Calculated properties

Within r2SCAN with spin–orbit coupling, AgPSe4Tl2 (I-4, No. 82) is found to have a spin-orbit-induced spin splitting in the valence band of 0.00 meV, a k-linear spin-splitting coefficient of the valence band of 0.07 eV Å and a spin splitting of the conduction band of 83 meV.
C19H11NO3 (P-1, No. 2) was studied in r2SCAN with spin–orbit coupling, where its spin-orbit-induced spin splitting in the valence band equals 0.00 meV, its k-linear spin-splitting coefficient of the valence band equals 0.00 eV Å, its spin splitting of the conduction band equals 0.00 meV and its spin-splitting parameter α of the conduction band equals 0.00 eV Å.
Within r2SCAN with spin–orbit coupling, Ba5Sb2O9(O2) (C2/c) is found to have a spin-orbit-induced spin splitting in the valence band of 0.00 meV, a k-linear spin-splitting coefficient of the valence band of 0.00 eV Å, a spin splitting of the conduction band of 0.00 meV and a spin-splitting parameter α of the conduction band of 0.00 eV Å.
ordered Ba0.5Ca0.5AgAs (P-3m1, No. 164) was studied in r2SCAN with spin–orbit coupling, where its spin-orbit-induced spin splitting in the valence band equals 0.00 meV, its k-linear spin-splitting coefficient of the valence band equals 0.00 eV Å, its spin splitting of the conduction band equals 0.00 meV and its spin-splitting parameter α of the conduction band equals 0.00 eV Å.
Sc3Te6Y (P2_1/m, No. 11) was studied in r2SCAN with spin–orbit coupling, where its spin-orbit-induced spin splitting in the valence band equals 0.00 meV, its k-linear spin-splitting coefficient of the valence band equals 0.00 eV Å, its spin splitting of the conduction band equals 0.00 meV and its spin-splitting parameter α of the conduction band equals 0.00 eV Å.
Within r2SCAN with spin–orbit coupling, AlGe2NaO6 (C2/c, No. 15) is found to have a spin-orbit-induced spin splitting in the valence band of 0.00 meV, a k-linear spin-splitting coefficient of the valence band of 0.00 eV Å, a spin splitting of the conduction band of 0.00 meV and a spin-splitting parameter α of the conduction band of 0.00 eV Å.
Cu3RbSe2 (P-3m1, No. 164) was studied in r2SCAN with spin–orbit coupling, where its spin-orbit-induced spin splitting in the valence band equals 0.00 meV, its k-linear spin-splitting coefficient of the valence band equals 0.00 eV Å, its spin splitting of the conduction band equals 0.00 meV and its spin-splitting parameter α of the conduction band equals 0.00 eV Å.
CsNiCl3-type Br3CdCs was studied in r2SCAN with spin–orbit coupling, where its spin-orbit-induced spin splitting in the valence band equals 0.00 meV, its k-linear spin-splitting coefficient of the valence band equals 0.00 eV Å, its spin splitting of the conduction band equals 0.00 meV and its spin-splitting parameter α of the conduction band equals 0.00 eV Å.